DFT results

wurtzite aluminum nitride (space group P6_3mc, #186), interstitial N (N_i), charge -2, spin 1/2, about Cs symmetry, nucleus: Al with 5 N at 1.92 to 2.06 Å, 1.97 Å from the atom with the most spin by DD-PBE0 on HSE06 geometries (remark: this charge is never the stable one; the sign means little, as η is near 1) -> ²⁷Al nuclear quadrupole coupling constant (NQCC) 0.79 MHz
alpha-alumina, Fe on the Al site (Fe_Al), charge +2, spin 3/2, about C3 symmetry, nucleus: Al with 6 O at 1.82 to 2.03 Å, 2.84 Å from the atom with the most spin, mean of 3 alike by DD-PBE0 on HSE06 geometries -> ²⁷Al nuclear quadrupole coupling constant (NQCC) -3.04 MHz, site spin magnetisation (Voronoi-cell integration) 0.003 electrons